{"compound": "Ga2Te2Se", "space_group": "Cm, no. 8", "method": "revM06", "remark": "doubtful: it includes the strain energy of another functional's geometry", "Ga2Se3–Ga2Te3 mixing energy (C2/m endmembers as reference) [meV/atom]": 24.73}
{"compound": "Ga2TeSe2", "space_group": "Cm, no. 8", "method": "HSE06+D3(BJ)", "remark": "doubtful: it includes the strain energy of another functional's geometry", "Ga2Se3–Ga2Te3 mixing energy (C2/m endmembers as reference) [meV/atom]": 18.24}